DFT results

At the SevenNet-l3i5 (machine-learned potential) level, tetragonal AlCa3O4F (No. 140) (remark: without LO-TO splitting) shows a highest Γ-point phonon frequency of 752 cm-1.
At the PBEsol level, CuSn2Sb3 (Cm) shows a near-Fermi-level density of states (DOS, window half-width ≈ 0.4 eV) of 0.234 states/eV per atom.